At the r2SCAN+rVV10 level, the reaction La-O + HBr → La-Br + H-O of one molecule with one La-O bond in La<sub>2</sub>O<sub>3</sub> glass (after reaction at a representative 2.41 Å La–O bond, attacked La with 6 O neighbours, leaving O with 4 La at 95°, 98°, 110° to the bond) (remark: a learned potential made the glass; other bonds change too; the molecule falls apart with no barrier; the attacked bond doesn't fully break) shows a r(La_attacked–O_leaving) of 2.67 Å, a distance of the molecule's bromine atom from the attacked lanthanum atom of 3.09 Å, a distance between the attacking molecule's bromine and the transferring hydrogen of 2.25 Å and an interatomic distance between the departing O and the migrating H of 0.97 Å.